compound, symmetry, theory, mixing energy relative to Ca3Zn2Ga and Eu3Zn2Ga in the P4/mmm structure [meV/atom], Voigt-Reuss-Hill Poisson ratio ν_VRH, isotropic aggregate VP [km/s], transverse acoustic velocity vT in polycrystalline form [km/s], Debye temperature from elastic constants [K]
Ca2EuZn2Ga, I4/mmm, DFT (PBEsol), -8.446, 0.231, 3.869, 2.289, 262.5